Simulation summary

Calculations on YbHgPb in P63/mmc with DFT (r2SCAN) yield a density ρ of 11.97 g/cm3, an E_hull (compound itself excluded from the hull) of 111 meV atom⁻¹, a cohesive energy E_c of 2.17 eV/atom and a DOS(E_F) of 0.74 per eV per atom.